First-principles data

At the r2SCAN+rVV10 level, wurtzite ZnO with Li on 4.17% of the cation sites and Ga on 4.17% of the cation sites (stress-free, one quasi-random Zn44Li2Ga2O48 cell) (remark: not checked against measurements) shows an electromechanical coupling kt² of 8.9 %.
At the PBEsol + Boltzmann transport with a constant mean free path level, TiPdGe [P-62m] (at the r2SCAN equilibrium geometry) (remark: the same calculation in r2SCAN missed its lab check; the mean Hall coefficient's sign depends on the scattering that is assumed) shows an apparent carrier density from the size of the mean Hall coefficient at 295 K of 5.17 ×10²² cm⁻³ and a Hall mobility at 295 K per nm of mean free path of 0.255 cm²/(V s).
At the ωB97M-V/SMD//B3LYP-D4 with 12 explicit outer waters and a learned potential's vibrations level, the aqueous conversion of [HfCl(OH)(H2O)6]²⁺ (dodecahedral, singlet) to [HfCl(OH)(H2O)5]²⁺ (pentagonal bipyramidal, singlet) (mass-balanced with liquid-phase water) (remark: not checked against measurements; unsure by about 10 kJ/mol) shows a standard Gibbs energy change at 25 °C of 2.0 kJ/mol.
According to RPBE on r2SCAN geometries, a PKA on the Si sublattice of SiC [P6_3mc] (one simulation of a 67.5 eV primary knock-on atom with 4 bonds to C on one of the crystallographically distinct 4H sites, supercell of 192 atoms at 0 K, launched in the [0.71 0.07 -0.78 1] direction, 22° from head-on to a bonded atom, along a line missing the carbon atom 1.8 Å ahead by 0.7 Å) (remark: not checked against measurements) has a potential energy over the perfect crystal's (at the trajectory's highest frame) of 49.64 eV.
According to a mean-field microkinetic model on r2SCAN+rVV10//rev-vdW-DF2 (worse than guessing on published processes), thermal ALD of TaSi2 on Si-terminated TaSi2(10-12) from Ta(N(CH3)2)5, then SiH4, then H2 (doses: 10 Pa for 2 s then 100 Pa for 10 s then 100 Pa for 10 s, with 5 s purges) (remark: this model missed its lab check; the model has no sink for the precursor's carbon, so any that stays limits growth; saturation is unsure, as dense layers rebuild the surface; no growth of TaSi2, with solid Si3N4 favoured; that may be false, as this functional puts deposition too far uphill; not yet steady) has a net Si growth per cycle (100 °C) of 0.011 atoms/nm² and a net Ta growth per cycle (100 °C) of 0.0053 atoms/nm².
According to r2SCAN+rVV10//rev-vdW-DF2, adsorbed PO on Al-terminated θ-CuAl2(001) (remark: the same calculation in rev-vdW-DF2 missed its lab check) has a formation energy (against H2O(g), PH3(g) and H2(g)) of -1.85 eV.
According to PBEsol ΔSCF on r2SCAN+rVV10 geometries, an F atom (in C2F3O2; bonded to C; accepting an H bond from O; one of 3 alike) of the adsorbed product of the step OH* + CF3COOH → O2CCF3* + H2O on hydroxylated MgO(111), with 13.1 bridging OH per nm² (coverage 1.09 per nm²) (remark: its lab check passed, but had no case like this; the product may have lower forms) has a core-level F 1s binding energy (from the vacuum level of the adsorbate-free surface, calibrated to one measured line) of 691.75 eV.
According to transition-state theory on RPBE//r2SCAN+rVV10, the reaction Ge (adatom) + Ga (top layer) → Ge (top layer) + Ga (adatom) (an adatom's exchange into the top layer) on clean GaN(11-20) (1.14 nm² cell) (remark: not checked against measurements) has a log10 of the rate constant of crossing the barrier in s⁻¹ (700 °C) of 7.8, a log10 of the rate constant of crossing the barrier in s⁻¹ (900 °C) of 8.7 and a log10 of the rate constant of crossing the barrier in s⁻¹ (1100 °C) of 9.4.
According to r²SCAN, F_N–H_i in wurtzite GaN (charge +1, C1 symmetry, local vibrational mode: the 2nd highest of 4) has a harmonic wavenumber of 1053 cm-1, a harmonic wavenumber (72-site cell, one k-point) of 1050 cm-1 and a harmonic wavenumber (D in place of the defect's H) of 781 cm-1.
According to r2SCAN+rVV10, a 3-atom Ir cluster on Cu(111) (lowest heaped or upright form) has a shortest Ir-Ir distance within the cluster of 2.37 Å, a shortest distance to a surface Cu atom of 2.40 Å, a net Bader charge on the cluster of -0.51 e, a net Hirshfeld spin moment on the cluster of 2.2 μB and an adhesion energy against the free cluster frozen in this shape (positive if bound) of 6.42 eV.
At the PBEsol with a finer k-mesh on r2SCAN+rVV10 geometries level, a short-circuited TaN(111)/Al0.75Sc0.25N(0001)/TaN(111) capacitor with a wurtzite film and N-terminated electrodes (single-domain film of 8 cation layers, zigzag-chain ordering of the minority cation, abrupt interfaces, rocksalt TaN coherently strained to the film) (remark: the same calculation in r2SCAN+rVV10 missed its lab check; an electrode reconstructed; includes any change in the interface's bonding) shows a change in the electron barrier on polarization switching (pointing away from the electrode minus toward it) of -0.39 eV.
According to r2SCAN on HSE06 geometries, Cu on Ti's site in anatase TiO2 [I41/amd] (charge 0, spin 3/2, about C2v symmetry, nucleus: O with 2 Ti at 1.90 to 1.94 Å and 1 Cu at 1.99 Å, 1.99 Å from the atom with the most spin, mean of 2 alike) (remark: a lower, rearranged state exists; in a test radical the isotropic part was over 25% off the all-electron value) has an isotropic ¹⁷O hyperfine coupling a of -21.7 MHz and an axial ¹⁷O hyperfine coupling b (A∥ = a + 2b) of -6.71 MHz.
At the LDA level, Sc-doped rutile TiO2 with 2 Sc replacing Ti and 1 O vacancy per 8 formula units (min-energy config. found, (110) film, 0% biaxial strain, SG Imm2, ideal rutile axes, a ≤ b) (remark: not checked against measurements; for one orientation of the dopants; undoped rutile TiO2 comes out much too soft; includes local shifts around the defects) shows a mean polar displacement of Ti along a of 0.048 Å, a mean polar displacement of Ti along b of 0.048 Å, a mean polar displacement of Ti along c of 0.000 Å and an ionic polarization from formal charges of 6.5 μC/cm².
At the vdW-DF2 level, Rh(111) with adsorbed MoOCl4 and no other surface species or termination layer (intact molecule, surface coverage 1.01 nm^-2) (remark: at best metastable, as a reacted form is lower in r2SCAN+rVV10) shows a shortest bond from adsorbate Cl to surface Rh of 2.49 Å.
According to r2SCAN+rVV10, P6_3mc AlN ((0001)-oriented film at +2% epitaxial strain, biaxial, uniform switching through the hexagonal layered (h-BN-type) phase) has a spontaneous polarization (half the charge switched along c) of 125.6 μC/cm², a mean travel of the anions relative to the cations of 1.108 Å and an effective charge of an anion over its travel of -3.02 e.
According to r²SCAN, fluorine on an oxygen site at an I1-type (0001) stacking fault in ZnO [P6_3mc] (charge state +1) has a Bader charge of F (on the site nearest the fault plane) of -0.81 e, a distance from F to its nearest atom (on the site nearest the fault plane) of 2.163 Å, a Bader charge of F (far from the fault) of -0.81 e and a distance from F to its nearest atom (far from the fault) of 2.163 Å.